Calculated properties

Calculations on neutral Y_Ir in InIrY2 [P4/mmm] (32 atoms per supercell) with PBEsol yield a density of states within about 0.4 eV of the Fermi energy of 0.663 states/eV per atom.
Calculations on a sheet of Ga2SeS [R3m] (2 layers thick) with HSE06@PBE (remark: doubtful) yield an ionization potential of 5.89 eV.
Calculations on SrSiAs2O8 [C2/m] with HSE06 yield a theoretical band-gap energy of 5.55 eV.
Calculations on IrTiGe [P-6m2] with PBEsol yield a cell volume per atom of 14.7 Å^3/atom.
Calculations on BiAgMg(1 1 0) surface [F-43m] (film thickness 11.7 Å) with r2SCAN yield a surface energy σ of 0.56 J m-2.
Calculations on Pb6S2Te3Se [Cm] with HISS (remark: doubtful) yield an electron effective mass of 0.18 m_0.
Calculations on Ni2TiSi3 [I4/mmm] with PBEsol (remark: without LO-TO splitting) yield a highest optical phonon frequency at Γ of 488 cm^-1.
With N12, we obtain for the (110) surface of Mo2C [Pnnm] (10.4 Å film) an E_vac − E_F of 3.57 eV. Measurements on Mo2C (phase not stated) find a work function of 4.74 eV.
With HSE06, we obtain for Ir2Mo [Pnma] a density of states within about 0.4 eV of the Fermi energy of 0.342 states/eV per atom.
With BEEF-vdW, we obtain for GaAl3Cd4Y4 [Imm2] (remark: doubtful: it includes the strain energy of another functional's geometry) a formation enthalpy of -0.37 eV per atom.
Calculations on Ti5Nb2 [C2/c] with MACE-MPA-0 (machine-learned potential) (remark: without LO-TO splitting) yield a highest optical phonon frequency at Γ of 205 cm^-1.
Calculations on Zr substituting for Hf in CuBiHfS4 [Imma] (1 in 4) with r2SCAN yield a theoretical largest energy gap near the Fermi level of 0.550 eV and a theoretical electronic gap between occupied and empty levels of 0.550 eV.
With LDA, we obtain for a (10-10) film of FeB2 (≈10 Å thick, Fe → Co substitution at the outermost Fe sites) a theoretical band-gap energy of 0.00 eV.
With HSE06, we obtain for a (110) film of CuPt3 (~10 Å thick ({100} of the parent cubic lattice), outermost Pt replaced by Ti) an E_vac − E_F of 4.03 eV.
Calculations on neutral As_i in ZrHf3Sb2As2 [P3m1] (32 atoms per supercell) with HSE06 yield a density of states within about 0.4 eV of the Fermi energy of 0.315 states/eV per atom.
With SevenNet-l3i5 (machine-learned potential), we obtain for Co2RhMo [P3m1] a softest optical mode frequency at q = 0 (negative if unstable) of 72.55 cm^-1.
Calculations on a neutral N vacancy (site 1 of 4) in Sn3Si3N8 [C2] (28-atom cell) with PBEsol yield a total spin moment m_s of the cell of 0.917 μ_B and a maximum spin magnetic moment on a single atom of 0.135 μ_B.
With HSE06, we obtain for GaIn8Pt3(1 1 1) surface [Pm-3m] (film thickness 3.7 Å) (remark: doubtful) a density of states within about 0.2 eV of the Fermi energy of 0.452 states/eV per atom.
Calculations on a (110) film of Zr5NO2 (approximately 10 Å thick, indexed in the ordered unit cell, with Se on the outermost O sites) with r2SCAN yield a density of states within about 0.2 eV of the Fermi energy of 0.652 states/eV per atom.
With PBEsol, we obtain for Ta2NiO6(1 0 0) surface [P42/mnm] (film thickness 9.5 Å) a net spin moment of 0.22 μ_B/atom.
Calculations on Pd3Pt4(0 1 0) surface [Immm] (film thickness 7.8 Å) with HISS yield a density of states within about 0.2 eV of the Fermi energy of 0.933 states/eV per atom.
With SevenNet-0 (machine-learned potential), we obtain for InCo2Ti2 [P4/mbm] a B_0 of 132 GPa.
With HSE06, we obtain for neutral V_O (site 2 of 3) in Nb2SnBaO8 [P-1] (36 atoms per supercell) an average outward displacement of the defect's nearest neighbors of 0.249 Å and a maximum atomic displacement in the host lattice of 0.274 Å.
With r2SCAN, we obtain for MgLiFrTe2 [I-4m2] a cell volume per atom of 34.9 Å^3/atom.
With r2SCAN, we obtain for the (110) surface of BaIr8P4 [I4/m] (22.0 Å film) a density of states within about 0.2 eV of the Fermi energy of 0.379 states/eV per atom.
With r2SCAN, we obtain for Mg8Au2Cu4AlGa [P2/m] (remark: doubtful: it includes the strain energy of another functional's geometry) a ΔE_mix vs. R-3m Mg4AuCu2Ga and R-3m Mg4AuCu2Al of -0.397 meV atom⁻¹.
Calculations on Sc2Cu2Sn [Cmmm] with HSE06 yield a density of states within about 0.2 eV of the Fermi energy of 0.574 states/eV per atom.
Calculations on the (11-20) surface of SrBeSbH [P3m1] (16.8 Å film) with r2SCAN+D3(BJ)-ATM yield an EA of 2.99 eV.
With r2SCAN, we obtain for the (0001) surface of Cu2HfP2 [P-3m1] (12.1 Å film) a mean distance to the closest neighbouring atom of 2.329 Å, a vertical distance between the film's topmost and bottommost nuclei of 9.838 Å and a min. internuclear distance of 2.197 Å.
Calculations on neutral V_O (next to 3 Sc and 3 Zn) in Zn2Sc2O5 [P-3m1] (36-atom supercell, elemental reference states) with HSE06 (remark: doubtful: it includes the strain energy of another functional's geometry) yield a defect formation energy of 5.26 eV.
With PBEsol, we obtain for neutral C_i in Ga4Au3La2Mg [P-4m2] (30 atoms per supercell) a density of states within about 0.4 eV of the Fermi energy of 0.443 states/eV per atom.
With PBEsol, we obtain for Hg2MgCdS3Se [Pm] (remark: doubtful: the gap is so narrow that the bands may be inverted) a direction-averaged hole mass m_h (harmonic mean) of 0.137 m_0.